DFT results

* clean (111) surface of iridium, band of the umbrella of CH3 bonded to Ga (2 modes per cell) at the reacting site after the step GaMe3 → GaMe2* + Me*, supercell cross-section 1.0 nm²: rev-vdW-DF2 (remark: not checked against measurements; the product may have lower forms) infrared intensity per cell for polarization perpendicular to the surface 8.4 km/mol
* InGaZnO4 (space group P2/m, no. 10), Rh-on-Ga substitution, Ga and Zn ordered in rows, charge -1, spin 1/2, about Cs symmetry, nucleus: Rh with 5 O at 2.07 to 2.25 Å, part of the defect and with the most spin: PBEsol on HSE06 geometries atomic spin population (Voronoi partitioning) 0.740 electrons
* InAlP2 (space group P-4m2, no. 115), Gd-on-Al substitution, atoms exchanged with reservoirs of the pure elements: r2SCAN with HSE06 band edges (remark: not converged with the cell's size; the guest's 4f shell is frozen; not checked against measurements) defect formation enthalpy with the Fermi energy at midgap -0.37 eV, energetically most favorable charge state, Fermi level halfway between VBM and CBM 0.00 e
* alpha-Al2O3 (space group R-3c), N on O's site, net spin 0 μB at charge +1 and 1 μB at charge 0: DD-r2SCAN (remark: the spin is unsure; a lower electronic state was found; one vibration describes it poorly; such barriers missed their lab check, and real ones can be far lower) classical hole trapping barrier from configuration-coordinate potential energy curves, defect charge 0 before capture 0.01 eV